DFT results

* barium strontium hafnium sulfide BaSrHfS$_{4}$ (space group Cmcm): GGA-PBEsol cell volume per atom 25.9 A^3/atom
* Mo-Al compound MoAl$_{8}$ (space group I4/mmm): HSE06 cell volume per atom 15.8 A^3/atom
* 1T-Se$_{2}$Zr (space group P$\bar{3}$m1): rev-vdW-DF2 cell volume per atom 25.1 A^3/atom
* ordered Sc$_{3}$Mg$_{0.5}$Zn$_{0.5}$O (space group Fm$\bar{3}$m): GGA-PBEsol cell volume per atom 16.8 A^3/atom